At the r2SCAN level, Na2CuP (Cmcm) shows an electronic permittivity of 8.92.
At the r2SCAN level, Cs3HgBr5 (I4/mcm) shows an electronic permittivity of 3.07.
At the r2SCAN level, sodium antimony disulfide (NaSbS2) (R-3m) shows an electronic permittivity of 8.73, a lowest optical vibration at Γ of 19 cm⁻¹, a highest vibration at Γ, with the longitudinal shift of 287 cm⁻¹ and a mean frequency of the polar vibrations of 19 cm⁻¹.
According to r2SCAN, PbHfF6 (Fm-3m) has an electronic permittivity of 2.11, a lowest optical vibration at Γ of -8 cm⁻¹ and a highest vibration at Γ, with the longitudinal shift of 624 cm⁻¹.
According to r2SCAN, La2CBr2 (R-3m) has an electronic permittivity of 7.14.
At the r2SCAN level, TlScS2 (R-3m) shows an electronic permittivity of 7.83, a lowest optical vibration of 52 cm⁻¹, a highest vibration at Γ, with the longitudinal shift of 364 cm⁻¹, a largest principal refractive index of 2.90 and a largest principal Born charge of Sc of 4.41 e.
According to r2SCAN, potassium dichloroiodate (KICl2) (P4/mmm) has an electronic permittivity of 3.33.
According to r2SCAN, monoclinic ScOF (P21/c) has an electronic permittivity of 3.51, a lowest optical vibration of 88 cm⁻¹, a highest vibration at Γ, with the longitudinal shift of 733 cm⁻¹, a largest principal refractive index of 1.94 and a largest principal Born charge of Sc of 3.99 e.